DFT results

Task: estimate the r2SCAN result for monoclinic LiNbO3 (space group P2_1/c).
Answer: average partial charge on lithium by Bader partitioning 0.91 e, average partial charge on niobium by Bader partitioning 2.85 e and average partial charge on oxygen by Bader partitioning -1.25 e

Task: estimate the r2SCAN result for Y4NiPt3 (space group Pmm2).
Answer: spectral width of the hyperbolic regime 0.00 eV and avg. Im ε_inter for λ from 800 to 2500 nm 27

Task: estimate the r2SCAN result for Eu-151 Moessbauer spectrometry of tetragonal EuCuSeF (space group P4/nmm).
Answer: chemical isomer shift of europium with respect to EuF3 -13.6 mm/s, eQV_zz(Eu) 2.61 mm/s, main component V_zz of the EFG tensor at Eu 2.08 ×10²¹ V/m² and quadrupole asymmetry parameter for europium 0.00

Task: estimate the r2SCAN result for Zr7Zn (space group P4/mmm).
Answer: main component V_zz of the EFG tensor at Zn 1.86 ×10²¹ V/m², quadrupole asymmetry parameter for zinc 0.00, abs(C_Q) for Zn 5.48 MHz and highest Zn NQR frequency 1.64 MHz

Q: What does r2SCAN+rVV10 give for monoclinic Ba3Sc2Bi4 (space group C2/m)?
A: The absorptance averaged over the solar spectrum in the opaque limit is 65 %, the luminous transmittance of a 10 nm thick film is 40 %, the spectral width of the hyperbolic regime is 0.00 eV and the avg. Im ε_inter for λ from 800 to 2500 nm is 4.8.

Task: estimate the r2SCAN+rVV10 result for triclinic C16H16N2O (space group P-1).
Answer: first-neighbor distance r(C–H) 1.08 Å, first-neighbor distance r(O–N) 1.29 Å, first-neighbor distance r(C–N) 1.32 Å and smallest carbon–carbon separation d_min 1.39 Å

Task: estimate the r2SCAN+U result for Ba2NiTaO6 (space group Fm-3m).
Answer: Pugh's ductility index (B/G) 1.95, P-wave velocity V_P 5.46 km/s, shear wave velocity 3.01 km/s, average speed of sound 3.36 km/s, Debye temperature T_D 424 K and κ_min 1.1 W/m·K

Q: What does r2SCAN+rVV10 shifted to the HSE06 gap give for trigonal CsNaNbCl6 (space group P-31c)?
A: The calculated absorption edge offset above E_g is 0.12 eV, the direct absorption onset at α = 10 μm⁻¹ is 4.57 eV, the absorption coefficient at 589 nm from direct transitions is 0.00 per μm and the ideal PCE at 0.5 μm absorber thickness (direct transitions only) is 7.5 %.

Task: estimate the r2SCAN result for rhombohedral Ca3Ta3MoN8 (space group R-3m).
Answer: E_form -1.24 eV per atom

Task: estimate the r2SCAN result for rhombohedral CuCo2FeCr8S16 (space group R3m).
Answer: average spin moment per Fe atom including induced moments 4.33 μB

Q: What does HSE06 give for monoclinic C7H6N2S3 (space group P2_1/c)?
A: The calculated band gap E_g is 2.24 eV.

Q: What does r2SCAN+rVV10 give for orthorhombic BaCuBi2 (space group Cmcm)?
A: The small-sphere absorption in water over the 400–700 nm range is 17 μm²/μm³ and the small-sphere absorption in water over the 700–1350 nm range is 7.9 μm²/μm³.